Calculated properties

[r2SCAN meta-GGA] NiAs-type IrSn in P63/mmc, (10-10) surface, 13.8 Å film: density of states within about 0.2 eV of the Fermi energy = 0.423 states/eV per atom
[DFT (PBEsol)] Mg2AgSn2 (001) surface in No. 141, 5.2 Å film: density of states within about 0.2 eV of the Fermi energy = 0.584 states/eV per atom
[PW91] CoCuAl2 in No. 123: density of states within about 0.2 eV of the Fermi energy = 0.415 states/eV per atom, Fermi velocity averaged over the Fermi surface = 5.022 10⁵ m/s, spin polarisation in the vicinity of the Fermi level = 3.80 %, maximum local spin moment = 0.374 Bohr magnetons
[SCC-DFTB (tight binding)] 4H-Ag in P63/mmc, (0001) surface, 16.7 Å film: density of states within about 0.2 eV of the Fermi energy = 0.344 states/eV per atom
[r2SCAN meta-GGA] ordered Ta0.5Nb0.5C (110) surface in No. 123, 8.9 Å film: density of states within about 0.2 eV of the Fermi energy = 0.342 states/eV per atom
[DFT (PBEsol)] VCrAs2 in Pmc21, (010) surface, 6.2 Å film: density of states within about 0.2 eV of the Fermi energy = 0.918 states/eV per atom
[PBEsol+D3(BJ)] AuCu in No. 187: density of states within about 0.2 eV of the Fermi energy = 0.266 states/eV per atom, Fermi velocity averaged over the Fermi surface = 12.97 10⁵ m/s
[DFT (PBE)] GaSe (10-10) surface in No. 194, 6.5 Å film: density of states within about 0.2 eV of the Fermi energy = 0.385 states/eV per atom
[DFT (PBE)] HfWN2 in No. 187: density of states within about 0.2 eV of the Fermi energy = 0.290 states/eV per atom, Fermi velocity averaged over the Fermi surface = 2.657 10⁵ m/s, shear modulus (VRH average) = 153.4 GPa, Young's modulus (Voigt–Reuss–Hill average) = 391.7 GPa, C11 = 542.9 GPa, C12 = 194.7 GPa
[DFT (PBE)] L12 ZnPt3 (111) surface, 4.5 Å film: density of states within about 0.2 eV of the Fermi energy = 1.147 states/eV per atom
[DFT (PBE)] CrMnTe2 (11-20) surface in No. 164, 6.3 Å film: density of states within about 0.2 eV of the Fermi energy = 0.695 states/eV per atom, spin polarisation in the vicinity of the Fermi level = 20.11 %, maximum local spin moment = 3.856 Bohr magnetons
[DFT (PBE)] pyrite-type PdSb2 (001) surface, 9.7 Å film: density of states within about 0.2 eV of the Fermi energy = 0.437 states/eV per atom
[r2SCAN meta-GGA] Ta2Co in No. 140: density of states within about 0.2 eV of the Fermi energy = 0.851 states/eV per atom
[r²SCAN+rVV10] IrNi3 in R-3m: density of states within about 0.2 eV of the Fermi energy = 1.175 states/eV per atom, Fermi velocity averaged over the Fermi surface = 3.193 10⁵ m/s, spin polarisation in the vicinity of the Fermi level = -61.16 %, maximum local spin moment = 0.926 Bohr magnetons
[r2SCAN meta-GGA] rocksalt TiN (110) surface, 5.9 Å film: density of states within about 0.2 eV of the Fermi energy = 0.447 states/eV per atom
[DFT (PBE)] Zr3Ta2C5 in No. 166: density of states within about 0.2 eV of the Fermi energy = 0.290 states/eV per atom, shear modulus (VRH average) = 191.0 GPa, Young's modulus (Voigt–Reuss–Hill average) = 460.9 GPa, C11 = 506.4 GPa, C12 = 129.6 GPa, C13 = 148.3 GPa
[DFT (PBEsol)] PdNiGe2 (010) surface in No. 26, 18.0 Å film: density of states within about 0.2 eV of the Fermi energy = 0.416 states/eV per atom
[DFT (PBEsol)] WMo2 (001) surface in No. 69, 6.7 Å film: density of states within about 0.2 eV of the Fermi energy = 0.940 states/eV per atom
[r²SCAN+rVV10] TiNbMo2 (010) surface in No. 44, 6.6 Å film: density of states within about 0.2 eV of the Fermi energy = 1.224 states/eV per atom
[optB88-vdW] α-ZrSi (100) surface, 3.5 Å film: density of states within about 0.2 eV of the Fermi energy = 0.922 states/eV per atom
[DFT (PBE)] CoNiSi4 in Pmmn, (100) surface, 3.8 Å film: density of states within about 0.2 eV of the Fermi energy = 0.444 states/eV per atom
[DFT (PBE)] IrPtO4 in P-421m, (100) surface, 9.1 Å film: density of states within about 0.2 eV of the Fermi energy = 0.608 states/eV per atom
[revPBE] Nb in Im-3m, (001) surface, 6.6 Å film: density of states within about 0.2 eV of the Fermi energy = 1.791 states/eV per atom
[LDA (VWN)] MnFeO2 in I41/amd, (001) surface, 8.9 Å film: density of states within about 0.2 eV of the Fermi energy = 0.682 states/eV per atom, spin polarisation in the vicinity of the Fermi level = -41.72 %, maximum local spin moment = 4.116 Bohr magnetons
[DFT (PBEsol)] MnPdGe, (10-10) film, about 10 Å thick, with Pt for the outermost Pd: density of states within about 0.2 eV of the Fermi energy = 0.496 states/eV per atom, spin polarisation in the vicinity of the Fermi level = -31.21 %, maximum local spin moment = 3.601 Bohr magnetons
[DFT (PBEsol)] rock-salt TiC in Fm-3m, (001) surface, 17.2 Å film: density of states within about 0.2 eV of the Fermi energy = 0.141 states/eV per atom
[r2SCAN meta-GGA] FeB-type TiSi in Pnma, (001) surface, 9.9 Å film: density of states within about 0.2 eV of the Fermi energy = 0.773 states/eV per atom
[r2SCAN meta-GGA] Zr3Ga2 (100) surface in No. 127, 10.9 Å film: density of states within about 0.2 eV of the Fermi energy = 1.176 states/eV per atom
[DFT (PBE)] CrMnB8 in No. 12: density of states within about 0.2 eV of the Fermi energy = 0.162 states/eV per atom
[DFT (PBE)] SbNbS4 in No. 10: density of states within about 0.2 eV of the Fermi energy = 0.194 states/eV per atom
[DFT (PBE)] HgAg3 in No. 221: density of states within about 0.2 eV of the Fermi energy = 0.248 states/eV per atom, Fermi velocity averaged over the Fermi surface = 13.43 10⁵ m/s
[WC] Au in Fm-3m, (111) surface, 7.1 Å film (remark: doubtful): density of states within about 0.2 eV of the Fermi energy = 0.312 states/eV per atom